At the HSE06 + Boltzmann transport with a constant mean free path level, CaPt2Ge2 (P4/nmm) (r2SCAN structure) (remark: the same calculation in r2SCAN missed its lab check; the mean Hall coefficient's sign depends on the scattering that is assumed; so anisotropic that a polycrystal's value can lie far from the mean) shows an apparent carrier density from the size of the mean Hall coefficient at 295 K of 6.07 ×10²² cm⁻³ and a Hall mobility at 295 K per nm of mean free path of 0.760 cm²/(V s). According to HSE06 (partly with r²SCAN force constants) + T-matrix and Boltzmann transport, Mg<sub>Ga</sub> in beta-Ga<sub>2</sub>O<sub>3</sub> (No. 12) (octahedrally coordinated Ga site, q = -1, defect density 1e20 cm⁻³, without phonon-carrier scattering) (remark: the same calculation in r2SCAN missed its lab check on dopants that give free carriers) has a mean phonon-defect scattering rate from the mass change alone (1.5 THz) of 0.16 ns⁻¹, a mean phonon-defect scattering rate from the mass change alone (2 THz) of 0.56 ns⁻¹, a mean phonon-defect scattering rate from the mass change alone (3 THz) of 2.4 ns⁻¹, a mean phonon-defect scattering rate from the mass change alone (4 THz) of 12 ns⁻¹ and a mean phonon-defect scattering rate from the mass change alone (6 THz) of 46 ns⁻¹. At the HSE06 on r²SCAN geometries level, an O atom (bonded to 4 Zn; 3.35 Å from the defect) at an O vacancy holding one H (charge +1; as H on metal; the missing O was bonded to 1 Ga and 3 Zn; nearest metals Ga at 1.8 Å, Zn at 1.9 Å, Zn at 2.4 Å, Zn at 3.0 Å and Zn at 3.2 Å) in amorphous Ga-Zn oxide (Ga:Zn = 1:2) (remark: such values missed their lab check; a learned potential made the glass) shows a quadrupole coupling C_Q of ¹⁷O of 3.58 MHz. According to DFT-HSE06, sodium adatom on a free-standing trigonal-prismatic (2H) MoTe<sub>2</sub> monolayer (remark: such sites, shapes and spins missed their lab check) has a net spin moment (charge +1) of 0.0 μB, a distance from the Na atom to its nearest neighbour, Te (charge +1) of 3.15 Å, a height of the Na atom above the sheet's outer atomic plane (charge +1) of 2.38 Å, a Bader charge of the Na atom (charge +1) of 0.89 e, a distance from the Na atom to its nearest neighbour, Te (charge 0) of 3.05 Å and a height of the Na atom above the sheet's outer atomic plane (charge 0) of 2.25 Å. According to RPBE//rev-vdW-DF2, the reaction Hdmap* → dmap* + H* on Ni-terminated δ-Ni2Si(100) (axes b < a < c) (Hdmap: 1-dimethylamino-2-propanol, dmap: 1-dimethylamino-2-propoxide) has an activation barrier from the adsorbed reactant of 0.91 eV and an energy of the transition state relative to the gas-phase reactant of 0.50 eV. At the r²SCAN-D4//ωB97X-D3(BJ) level, the dissociation of gaseous InH(OH) into InH and OH (remark: not checked against measurements) shows a bond dissociation energy at 0 K of 2.57 eV. According to rev-vdW-DF2, C_Se in free-standing monolayer 2H-WSe<sub>2</sub> under 2% biaxial tensile strain (remark: such values missed their lab check) has a transition level above valence band (0/-1) of 1.16 eV, a transition level below conduction band (0/-1) of 0.21 eV and a transition level relative to the vacuum level (0/-1) of -4.25 eV. At the CCSD(T)//ωB97X-D3(BJ) level, the gas-phase abstraction reaction of SiH<sub>2</sub>I<sub>2</sub> with CH<sub>3</sub> to give SiH<sub>2</sub>I and CH<sub>3</sub>I shows a reaction enthalpy at 298 K of 66.7 kJ/mol. At the DFT-r2SCAN level, the recoil ejection of F from the surface of initially clean Si(100)-p(2×2) (asymmetric dimers) with 3.4 HF/nm² added (topmost F, bonded to 1 surface Si atom, initial velocity along the outward normal, 1.18 nm² supercell, T = 0 K) (remark: Bader's method divides the host's own bonds unreliably) shows a mean Bader charge of the Si bonded to it (before the kick) of 0.78 e. At the DFT-r2SCAN level, an In atom (with a share of the trapped electrons; neighbours O at 2.14, 2.18 and 2.24 Å; nearest metal Zn at 2.94 Å; 2.59 Å from the defect) at interstitial H (charge -1; as a hydroxyl; nearest metals Zn at 2.4 Å, In at 2.6 Å, In at 2.6 Å, Zn at 2.8 Å and In at 3.2 Å) in amorphous InGaZnO4 (remark: not checked against measurements; a learned potential made the glass; it may ionize in a larger cell; metals trap two of the electrons, and in HSE06 such forms are almost never as stable as charge +1; includes a lasting rearrangement of the glass; without the cell's charged background, about 0.2 eV higher per unit of positive charge; with the core hole its sign may differ) shows an initial-state In 1s binding-energy shift (relative to its element's mean in the defect-free film) of 0.17 eV and an initial-state In 1s binding-energy shift (relative to the same atom without the defect) of -0.09 eV. At the r²SCAN+rVV10 level, Pca2₁ HfO<sub>2</sub> with 6.25% Ce on the cation sites ((111)-oriented film at -1% biaxial strain, single Hf<sub>30</sub>Ce<sub>2</sub>O<sub>64</sub> special quasirandom structure, lowest unconstrained polarization-switching path found for 32 formula units) (remark: not checked against measurements) shows a switching barrier of 43.9 meV per formula unit. At the DFT-HSE06 level, Zr<sub>Sb</sub> in rhombohedral Sb<sub>2</sub>Te<sub>3</sub> (No. 166) (Δμ<sub>i</sub> = 0 for all elements, relative to the elemental phases) (remark: an unsure finite-size correction; a hybrid suits this metal reservoir poorly; not checked against measurements) shows a formation energy with Fermi level in mid gap of -2.32 eV, a most stable charge with Fermi level in mid gap of 1 e and a formation energy with Fermi level at valence band top (charge +1) of -2.53 eV. At the DFT-HSE06 level, C on Si's site near the interface of nitrided SiO2 on 4H-SiC(11-20) (2.3 Å into the 4H-SiC from interface 2, at a site bonded to 3 C + 1 N) (remark: one site in one model; this method missed its lab check) shows an isotropic C-13 hyperfine coupling of the atom with the most spin (charge state +1) of 87.2 MHz. According to a collision-limit estimate on ωB97M(2)//PBE0-D3(BJ), the gas-phase reaction Mn(mmp)2 → Mn(mmp) + mmp (mmp: 1-methoxy-2-methyl-2-propoxo) (remark: not checked against measurements) has a log10 of an upper bound on the high-pressure rate constant in s⁻¹ (200 °C) of -25.7, a log10 of an upper bound on the high-pressure rate constant in s⁻¹ (300 °C) of -17.5 and a log10 of an upper bound on the high-pressure rate constant in s⁻¹ (400 °C) of -11.8. At the DFT-HSE06 level, O-vacancy defect in a-In-Ga-Zn-O of metal composition In:Ga:Zn = 1:3:6 (atomic) (N = 154 atoms, sample 3, E<sub>F</sub> − E<sub>CBM</sub> = 0, with respect to ½O<sub>2</sub>) (remark: a learned potential made the glass; not checked against measurements) shows a formation energy at the most stable site (charge +2) of 3.12 eV and a formation energy at the most stable site (charge 0) of 2.74 eV. According to B3LYP-D4/C-PCM, the aqueous cleavage of the Si-N bond of Si(NH2)3-NHSiH3 (a cluster model of silicon nitride) by H2O2 (keeping its O-O bond) (3 further explicit waters, etchant at 1 mol/L, associative path) (remark: this method missed its lab check; ωB97M-V's Si-N barriers are far below those from measured etch rates) has a Gibbs energy rise at 25 °C (between the two points that set ωB97M-V's barrier) of 51.3 kJ/mol.